Computed values

Within ωB97M-V//r2SCAN+rVV10, the reaction O-[C4H11Si]* + MoO2Cl2 → O-MoOCl2(O[C4H11Si])* at a full inhibitor layer of butylsilane (bound by SiH3(nBu) + H* → SiC4H11* + H2; 2.7 per nm²) on a-Al2O3 with a surface OH coverage of 7.2 per nm² (surface cell area 1.11 nm²) (remark: not checked against measurements; one patch of a glass that a learned potential made; the slab has a lower form) is found to have a ΔE_rxn (separated reactants → adsorbed products) of -0.98 eV.
The reaction O-H* + MoO2Cl2 → O-MoO2Cl* + HCl at a full inhibitor layer of 3-hexyne (bound by hexyne + H* → C6H11*; 2.5 per nm²), less one molecule per cell, on a-HfO2 with a surface OH coverage of 6.7 per nm² (surface cell area 1.19 nm²) was studied in optB88-vdW//r2SCAN+rVV10 (remark: not checked against measurements; one patch of a glass that a learned potential made), where its ΔE_rxn (separated reactants → adsorbed products) equals -1.24 eV and its overall energy change of reaction from isolated reactants to isolated products equals -0.65 eV.
Within optB88-vdW//r2SCAN+rVV10, the reaction [C6H5N]H* + Mn(iPr-amd)2 → [C6H5N]Mn(iPr-amd)* + HiPr-amd (Mn(iPr-amd)2 = bis(N,N'-diisopropylacetamidinato)manganese) at a full inhibitor layer of aniline (bound by aniline → C6H6N* + ½ H2; 4.5 per nm²), less one molecule per cell, on clean TiN(100) surface (surface cell area 1.78 nm²) (remark: not checked against measurements) is found to have a ΔE_rxn (separated reactants → adsorbed products) of 1.46 eV.
The reaction Ru(EtCp)* + H2 → RuH* + EtCpH on amorphous WO3 with 4.1 OH per nm² (a model of tungsten's native oxide), carrying the product of O-H* + Ru(EtCp)(dmpd) → O-Ru(EtCp)* + Hdmpd (surface cell area 1.46 nm²) was studied in rev-vdW-DF2//r2SCAN+rVV10 (remark: not checked against measurements; one patch of a glass that a learned potential made; the precursor's own reaction is doubtful), where its ΔE_rxn (separated reactants → adsorbed products) equals 0.05 eV and its E(separated products) − E(separated reactants), with the surface annealed equals 2.49 eV.
Within rev-vdW-DF2//r2SCAN+rVV10, the reaction C4H9S* + H2 → BuSH + H* at a full inhibitor layer of butanethiol (bound by BuSH → C4H9S* + ½ H2; 6.1 per nm²) on clean (110) facet of W (surface cell area 1.48 nm²) (remark: r2SCAN+rVV10 missed its lab check on layers' densities and losses) is found to have a ΔE_rxn (separated reactants → adsorbed products) of 0.71 eV, an overall energy change of reaction from isolated reactants to isolated products of 2.11 eV and an energy of desorption of the volatile product of 1.40 eV.
Within r2SCAN+rVV10, the reaction Ru(tmm)(CO)3 → Ru(tmm)(CO)2* + CO (Ru(tmm)(CO)3 = tricarbonyl(trimethylenemethane)ruthenium) at a full inhibitor layer of butanethiol (bound by BuSH + NH2* → C4H9S* + NH3; 3.4 per nm²), less one molecule per cell, on NH2/H-terminated Si(100)-(2×1) (one of each per dimer, all NH2 on the same side of the dimer row) (surface cell area 1.18 nm²) (remark: not checked against measurements) is found to have a ΔE_rxn (separated reactants → adsorbed products) of 1.11 eV.
Within RPBE//r2SCAN+rVV10, the reaction MoOCl4 → MoOCl3* + Cl* on clean NiAl(110) surface (surface cell area 0.92 nm²) (remark: not checked against measurements) is found to have a ΔE_rxn (separated reactants → adsorbed products) of -1.29 eV.
The reaction Ru(tmm)(CO)3 → Ru(tmm)(CO)2* + CO* (Ru(tmm)(CO)3 = tricarbonyl(trimethylenemethane)ruthenium) on clean TiC(100) surface (surface cell area 1.21 nm²) was studied in optB88-vdW//r2SCAN+rVV10 (remark: not checked against measurements), where its reaction energy before product desorption, relative to the separated reactants, with the surface annealed equals -1.11 eV.
The reaction HfCl4 → HfCl3* + Cl* at a full inhibitor layer of butanethiol (bound by BuSH + OH* → C4H9S* + H2O; 5.5 per nm²), less one molecule per cell, on hydroxylated (0001) surface of wurtzite ZnO with 5.6 bridging OH groups per nm² (surface cell area 1.44 nm²) was studied in ωB97M-V//r2SCAN+rVV10 (remark: not checked against measurements; in the adsorbed product the ligand only bridges to the surface; other bonds change too; the polar slab has an unscreened field), where its ΔE_rxn (separated reactants → adsorbed products) equals -1.60 eV.
The reaction MoF6 → MoF5* + F* on disordered RuO2 on Ru(0001) with an OH density of 3.8 nm⁻² (ruthenium native-oxide model) (surface cell area 1.57 nm²) was studied in RPBE//r2SCAN+rVV10 (remark: not checked against measurements; a structure isn't fully relaxed; its electronic state is in doubt; one patch of a glass that a learned potential made), where its ΔE_rxn (separated reactants → adsorbed products) equals 0.78 eV.
Within r2SCAN+rVV10, the reaction Ru(EtCp)2 → C14H17Ru* + H* (by C-H scission; Ru(EtCp)2 = bis(ethylcyclopentadienyl)ruthenium) at a full inhibitor layer of butyl(dimethylamino)dimethylsilane (bound by SiMe2(nBu)(NMe2) → SiC8H20N* + ½ H2; 1.9 per nm²) on clean (0001) facet of Ru (surface cell area 1.57 nm²) (remark: not checked against measurements; the inhibitors move aside, over an unknown barrier) is found to have a ΔE_rxn (separated reactants → adsorbed products) of -0.48 eV.
The reaction Ru(dmbd)(CO)2* + H2 → Ru(dmbd)(CO)2(H2) (which leaves the surface) on amorphous MoO3 with 4.1 OH per nm² (a model of molybdenum's native oxide), carrying the product of Ru(dmbd)(CO)3 → Ru(dmbd)(CO)2* + CO (surface cell area 1.46 nm²) was studied in optB88-vdW//r2SCAN+rVV10 (remark: not checked against measurements; a structure isn't fully relaxed; its electronic state is in doubt; one patch of a glass that a learned potential made; the precursor's own reaction is doubtful), where its ΔE_rxn (separated reactants → adsorbed products) equals 0.43 eV and its energy of desorption of the volatile product equals 1.18 eV.